DFT results

Se on Si's site next to interstitial F in diamond cubic Si in Fd-3m (charge 0, C1 but nearly Cs symmetry) was studied in HSE06 at r2SCAN's lattice, where its length of the F–Si bond at the defect center in a supercell of 64 lattice sites with single-k-point sampling equals 1.617 Å.